compound; space group; theory; transverse speed of sound in a polycrystal [km/s]; elastic Debye temperature [K]
GaNVZr₂; Cmc2₁; PET-OMat-S (machine-learned potential); 3.489; 463.5
CdCu₂S₃SeSi; Cm; DFT (PBEsol); 2.490; 309.7
InN₆ScW₂; Pm; r2SCAN meta-GGA; 2.651; 365.2
AlGaHgS₂SeTe; P1; SevenNet-l3i5+D3(BJ) (machine-learned potential); 1.734; 196.2
Cu₃Hf₃MoTi₃W₂; Imm2; PET-MAD-S 1.6 (machine-learned potential); 2.182; 288.2
AgAlO₂S₂Zn₂; Fmm2; DFT (PBEsol); 2.266; 304.6
AcNa₂Te₄Y; P2/m; DFT (PBEsol); 1.761; 181.2
CdHgSe₃Zn; Cm; PET-OMAD-S (machine-learned potential); 1.654; 186.1